Computed values

Compound	Symmetry	Case	Theory	Remark	Surface energy [J m-2]	experimental value
(010) ordered Ge<sub>0.25</sub>Si<sub>0.75</sub>C surface	#8	slab thickness = 5.7 Å	PET-OMat-S (machine-learned potential)	-	1.07	-
(0001) IrMn<sub>3</sub> surface	#194	slab thickness = 8.1 Å	DFT (PBE)	doubtful	2.66	-
(100) RhLaO<sub>3</sub> surface	#62	slab thickness = 8.6 Å	PET-MAD-S 1.6 (machine-learned potential)	-	1.51	-
(100) FeNi surface	#12	slab thickness = 4.1 Å	PET-OMat-S (machine-learned potential)	-	2.03	-
zinc-blende InP	F-43m	(110) surface, 16.9 Å film	MACE-MPA-0 (machine-learned potential)	-	0.56	surface energy = 0.86 J/m² (single crystal, (110) face, indentation bend fracture)
(110) zinc blende ScN surface	-	slab thickness = 8.6 Å	PET-OMat-S (machine-learned potential)	-	1.51	-
(11-20) CdSnSeTe surface	#160	slab thickness = 4.3 Å	PET-OMat-S (machine-learned potential)	-	0.07	-
MgZn4Te5	R3m	(11-20) surface, 8.7 Å film	PET-OMat-S (machine-learned potential)	-	0.23	-
CoCu	Pmmn	(001) surface, 15.0 Å film	DFT (PBEsol)	-	2.15	-
(110) rock salt YSb surface	#225	slab thickness = 13.0 Å	PET-OMat-S (machine-learned potential)	-	1.00	-
(110) rock salt PbTe surface	#225	slab thickness = 9.1 Å	DFT (PBEsol)	-	0.32	-
cubic BAs	F-43m	(110) surface, 15.2 Å film	revPBE	doubtful: it includes the strain energy of another functional's geometry	1.34	-
Nb2CN	P3m1	(11-20) surface, 4.9 Å film	PET-OMat-S (machine-learned potential)	-	1.33	-
(001) MgSiO<sub>3</sub> surface	#12	slab thickness = 16.7 Å	DFT (PBE)	-	1.44	-
(001) C49-TiSi<sub>2</sub> surface	-	slab thickness = 7.1 Å	optB88-vdW	doubtful: it includes the strain energy of another functional's geometry	1.65	-
(101) C16 FeZr<sub>2</sub> surface	-	slab thickness = 10.4 Å	DFT (LDA)	doubtful: it includes the strain energy of another functional's geometry	2.14	-